Calculated properties

Task: estimate the r2SCAN meta-GGA result for Co$_2$NiAl$_4$(11$\bar{2}$0) surface in R3m (4.1 Å film).
Answer: surface energy 1.7 J/m2

Task: estimate the HSE06 hybrid DFT result for WIr$_2$Ga(110) surface in P4/mmm (4.0 Å film) (remark: doubtful: it includes the strain energy of another functional's geometry).
Answer: surface energy 2.8 J/m2

Q: What does DFT (PBEsol) give for Ti$_5$S$_4$(110) surface in I4/m (6.6 Å film)?
A: The surface energy is 0.7 J/m2.

Task: estimate the vdW-DF2 result for silver permanganate(010) surface in P2$_1$/c (12.5 Å film) (remark: doubtful: it includes the strain energy of another functional's geometry).
Answer: surface energy 0.3 J/m2

Q: What does r2SCAN meta-GGA give for Ti$_3$VC$_2$P$_2$(11$\bar{2}$0) surface in P3m1 (4.7 Å film)?
A: The surface energy is 2.5 J/m2.

Task: estimate the r2SCAN meta-GGA result for Ca$_4$ZnAl(110) surface in P4/mmm (7.8 Å film).
Answer: surface energy 0.6 J/m2

Task: estimate the DFT (PBEsol) result for LaTiAlGe$_2$(100) surface in I$\bar{4}$m2 (4.1 Å film).
Answer: surface energy 1.4 J/m2

Q: What does WC give for Ca$_2$BN$_2$F(001) surface in Pnma (5.0 Å film) (remark: doubtful: it includes the strain energy of another functional's geometry)?
A: The surface energy is 1.3 J/m2.